DFT results

With DFT-PBE, we obtain for rock-salt zinc(II) oxide (space group #225) ((110) in-plane biaxial strain of -1%) a strain energy of 1.882 meV atom⁻¹ and an average in-plane stress (σxx + σyy)/2 (tensile > 0) of -2.758 GPa.

With DFT-r2SCAN, we obtain for Pb3Sn2Se2Te3 (space group #107) (uniaxially strained by -1.5% along [110]) a harmonic mean of the directional hole effective masses of 0.138 m_0.

Calculations on CrNbCN (space group #160) with DFT-r2SCAN yield a magnetization M of 0.50 μ_B/atom.

With CHGNet 0.3.0 (machine-learned potential), we obtain for half-Heusler ScNiSb (space group F-43m) a volume of 19.2 Å³ per atom.

Experimentally, AlP (F-43m) has a bulk modulus of 95 GPa. Calculations on zinc-blende AlP (space group F-43m) with MACE-MPA-0 (machine-learned potential) yield a bulk modulus K of 96 GPa.

With DFT-PBEsol, we obtain for GeBiInSe4 (space group #119) a formation enthalpy of -0.26 eV/atom.

Calculations on Sr3HfTi2O9 (space group P4/mmm) (-2.4% uniaxial strain along [001]) with DFT-r2SCAN (remark: doubtful) yield a harmonic mean of the directional hole effective masses of 1.242 m_0.

With DFT-PBE, we obtain for MoReC2Te2 (space group #10) a bulk modulus K of 143 GPa.